- clean ruthenium (0001) surface, bis(2,4-dimethylpentadienyl)ruthenium adsorbed on a full inhibitor layer of acetylacetone (enol) (bound by Hacac → C5H7O2* + ½ H2; 2.5 per nm²), 1.57 nm² surface unit cell: rev-vdW-DF2//r2SCAN+rVV10 (remark: not checked against measurements) molecular adsorption energy (negative if bound) -0.72 eV
- clean molybdenum (110) surface, HfI4 adsorbed, 1.12 nm² surface unit cell: optB88-vdW//r2SCAN+rVV10 (remark: not checked against measurements) molecular adsorption energy (negative if bound) -4.99 eV
- non-crystalline RuO2 skin on Ru(0001) carrying 3.8 OH groups per nm² (native oxide of ruthenium, modelled), tricarbonyl(trimethylenemethane)ruthenium adsorbed on a full inhibitor layer of butanethiol (bound by BuSH + OH* → C4H9S* + H2O; 3.8 per nm²), 1.57 nm² surface unit cell: rev-vdW-DF2//r2SCAN+rVV10 (remark: not checked against measurements; its electronic state is in doubt; one patch of a glass that a learned potential made) molecular adsorption energy (negative if bound) -0.53 eV
- amorphous Si3N4 with 4.3×10¹⁴ cm⁻² NH2 and 4.3×10¹⁴ cm⁻² NH, (ethylcyclopentadienyl)(pyrrolyl)ruthenium adsorbed, 1.16 nm² surface unit cell: rev-vdW-DF2//r2SCAN+rVV10 (remark: not checked against measurements; one patch of a glass that a learned potential made; the slab has a lower form) molecular adsorption energy (negative if bound) -0.86 eV
- clean tungsten (110) surface, tricarbonyl(trimethylenemethane)ruthenium adsorbed on a full inhibitor layer of butanethiol (bound by BuSH → C4H9* + S* + ½ H2; 2.7 per nm²), 1.48 nm² surface unit cell: rev-vdW-DF2//r2SCAN+rVV10 (remark: not checked against measurements) molecular adsorption energy (negative if bound) -0.51 eV
- H/Si(100)-(2×1) at one H per dimer atom, bis(cyclopentadienyl)dimethylhafnium adsorbed, 1.18 nm² surface unit cell: optB88-vdW//r2SCAN+rVV10 (remark: not checked against measurements) molecular adsorption energy (negative if bound) -0.71 eV
- amorphous Al2O3 with 7.2 OH per nm², MoCl5 adsorbed, 1.11 nm² cell: r2SCAN+rVV10 (remark: not checked against measurements; includes a rearrangement of the surface; one patch of a glass that a learned potential made; the reference surface relaxed to a lower form; the slab has a lower form) molecular adsorption energy (negative if bound) -1.99 eV
- bare Cu(111), bis(cyclopentadienyl)dihydridomolybdenum adsorbed, 0.88 nm² cell: optB88-vdW//r2SCAN+rVV10 (remark: not checked against measurements) molecular adsorption energy (negative if bound) -1.22 eV
- amorphous SiO2 film surface with an areal OH density of 4.1/nm², (diethylamino)trimethylsilane adsorbed, 1.45 nm² surface unit cell: rev-vdW-DF2//r2SCAN+rVV10 (remark: not checked against measurements; one patch of a glass that a learned potential made; the slab has a lower form) molecular adsorption energy (negative if bound) -0.99 eV
- pristine (100) surface of TiN, tricarbonyl(2,3-dimethylbutadiene)ruthenium adsorbed on a full inhibitor layer of butylphosphonic acid (bound by BuPO3H2 → PC4H10O3* + ½ H2; 5.6 per nm²), less one molecule per cell,, 1.78 nm² surface unit cell: r2SCAN+rVV10 (remark: not checked against measurements; its electronic state is in doubt) molecular adsorption energy (negative if bound) -0.59 eV
- amorphous HfO2 with 6.7 OH per nm², tetrakis(dimethylamido)hafnium adsorbed on a full inhibitor layer of methanethiol (bound by MeSH + OH* → CH3S* + H2O; 3.3 per nm²), less one molecule per cell,, 1.19 nm² cell: optB88-vdW//r2SCAN+rVV10 (remark: not checked against measurements; one patch of a glass that a learned potential made) molecular adsorption energy (negative if bound) -1.49 eV
- AlN(0001), with NH2 on three in four of the top Al atoms and NH3 on the rest, carrying the product of Mo(CO)6 → Mo(CO)5* + CO, H2 adsorbed, 1.00 nm² surface unit cell: optB88-vdW//r2SCAN+rVV10 (remark: not checked against measurements; the polar slab has an unscreened field) molecular adsorption energy (negative if bound) -0.12 eV
- amorphous WO3 slab with a surface OH density of 4.1 per nm², modeling the native oxide on tungsten, bis(cyclopentadienyl)dihydridomolybdenum adsorbed, 1.46 nm² surface unit cell: optB88-vdW//r2SCAN+rVV10 (remark: not checked against measurements; one patch of a glass that a learned potential made) molecular adsorption energy (negative if bound) -1.48 eV
- amorphous MoO3 with 4.1 × 10¹⁴ OH/cm² (model of Mo native oxide), tricarbonyl(trimethylenemethane)ruthenium adsorbed, 1.46 nm² surface unit cell: rev-vdW-DF2//r2SCAN+rVV10 (remark: not checked against measurements; one patch of a glass that a learned potential made) molecular adsorption energy (negative if bound) -0.65 eV
- amorphous InGaZnO4 film surface with an areal OH density of 6.9/nm², HfCl4 adsorbed on a full inhibitor layer of aniline (bound by aniline + OH* → C6H6N* + H2O; 4.3 per nm²), 1.16 nm² surface unit cell: rev-vdW-DF2//r2SCAN+rVV10 (remark: not checked against measurements; one patch of a glass that a learned potential made; the slab has a lower form) molecular adsorption energy (negative if bound) -0.44 eV
- monoclinic ZrO2(-111), hydroxylated (4.5 bridging OH per nm²), tetrakis(dimethylamido)hafnium adsorbed on a full inhibitor layer of trimethoxy(propyl)silane (bound by Si(nPr)(OMe)3 + H* → SiC5H13O2* + CH4O; 2.3 per nm²), 1.33 nm² surface unit cell: optB88-vdW//r2SCAN+rVV10 (remark: not checked against measurements; includes a rearrangement of the surface) molecular adsorption energy (negative if bound) -0.80 eV